DFT-PBEsol run on InAl3P2As2 (Cmm2) finished: calculated band gap = 1.3 eV
DFT (LDA) run on NaIrTe₂ (No. 160) finished: calculated band gap = 0.3 eV
DFT-HSE06 run on Hf2Ir2BiSb (P-4m2) finished: calculated band gap = 0.9 eV
HSE03 run on Sc2AsTe (C2/m) finished: calculated band gap = 0.0 eV
RS-DDH run on Zn₆SeSTe₄ (No. 23) finished: calculated band gap = 1.0 eV
DFT-HSE06 run on Cs₂PtF₄Cl₂ (No. 139), ε = +2% along [001], all other strain components zero finished: calculated band gap = 3.6 eV
HISS+SOC run on Cs₂SrF₄ (No. 139), +1% biaxial strain in (001), no Poisson relaxation finished: calculated band gap = 8.5 eV
HISS run on ZnNi₂Si₂ (No. 139) finished: calculated band gap = 0.0 eV
DFT-HSE06 run on RbSc₂F₇ (No. 65) finished: calculated band gap = 8.3 eV
HSE06+D3(BJ) run on rock-salt zinc(II) oxide finished: calculated band gap = 2.9 eV [experiment: ZnO (hexagonal): band gap = 3.2 eV (300 K, direct)]
HSEsol run on SnB₂TiS₆ (No. 148), +1% biaxial strain in (0001), no Poisson relaxation finished: calculated band gap = 0.9 eV
DD-PBE0+SOC run on ordered ZnSe₀.₄Te₀.₆ (No. 119) finished: calculated band gap = 1.6 eV
optB86b-vdW run on CaZrIr₂ (No. 123), (001) plane strained biaxially by -4.5% finished: calculated band gap = 0.0 eV
DFT (LDA) run on NaSr2AcTeSe3 (Pm) finished: calculated band gap = 1.1 eV
DFT-r2SCAN run on Ga₃Al₂P₂Sb₃ (No. 160), (0001) plane strained biaxially by -0.5% finished: calculated band gap = 0.7 eV
HISS run on Mg4GeSe5 (I4/m) finished: calculated band gap = 1.7 eV